compound & space group & case & measured & method & remark & formation energy per atom [eV per atom] \\
\hline
Al3PAs2 & P3m1 & - & - & PBE & - & -0.53 \\
Hf2Ta3C5 & R-3m & - & - & PET-OMat-S (machine-learned potential) & - & -0.81 \\
ordered W₀.₅Mo₀.₅Te₂ & P2₁/m, monoclinic & - & - & rVV10 & - & -0.09 \\
Mn6BiO8 & Fm-3m & - & - & PBE+U & - & -1.71 \\
C₂La₃Tl₂V₃ & P4̄m2, tetragonal & - & - & PBEsol & doubtful: it includes the strain energy of another functional's geometry & 0.15 \\
Cu₂NPPb & P4/mmm, tetragonal & - & - & RPBE+D3 & doubtful: it includes the strain energy of another functional's geometry & 0.49 \\
Hf2CSi & Pmmn & - & - & rev-vdW-DF2 & doubtful: it includes the strain energy of another functional's geometry & -0.69 \\
GeSb2S4 & - & sheet & - & LDA & - & -0.26 \\
Cd₂PbSSe₂ & P3̄m1, trigonal & - & - & PBE & - & -0.51 \\
Al₈Ga₈Pt₇V₆ & Fm3̄m, cubic & - & - & PBE & - & -0.48 \\
Hf10VSb5 & I422 & - & - & PBE & - & -0.42 \\
ordered Sc₀.₇₅Al₀.₂₅N & P4/mmm, tetragonal & - & - & PET-MAD-S 1.6 (machine-learned potential) & - & -1.95 \\
CoF₇Li₂Sc & Imma, orthorhombic & - & - & PBE+U & - & -3.27 \\
BaCaNb₂O₆ & Amm2, orthorhombic & - & - & SevenNet-l3i5 (machine-learned potential) & - & -2.71 \\
HfNbO₄ & C2/m, monoclinic & - & - & r2SCAN & doubtful: it includes the strain energy of another functional's geometry & -3.21 \\
Al₂HfNi₂Zr & P6̄2m, hexagonal & - & - & PBE & doubtful: it includes the strain energy of another functional's geometry & -0.65 \\
Mg4Zn3O7 & R-3m & - & - & PBE & - & -2.08 \\
BiFeO₃ & R3m, rhombohedral & - & - & LDA & doubtful: it includes the strain energy of another functional's geometry & -1.33 \\
MgFe2O4 & I41/amd & - & MgFe2O4 (Fd-3m): formation enthalpy = -1427.7 kJ/mol (298 K) & PBEsol & - & -1.66 \\
Fe₃Mn₃N₂Sn₂ & P4̄m2, tetragonal & - & - & r2SCAN & doubtful: it includes the strain energy of another functional's geometry & -0.06 \\
SrPbH4 & P-6m2 & - & - & PET-OMat-S (machine-learned potential) & - & -0.02 \\
Ga₃NiY & Pnma, orthorhombic & - & - & PBE & - & -0.59 \\
PbTe₃Zr & R3m, rhombohedral & - & - & PET-OMAD-S (machine-learned potential) & doubtful: it includes the strain energy of another functional's geometry & -0.59 \\
ordered W₀.₂₅Mo₀.₇₅N & P2/m, monoclinic & - & - & r2SCAN & - & -0.43 \\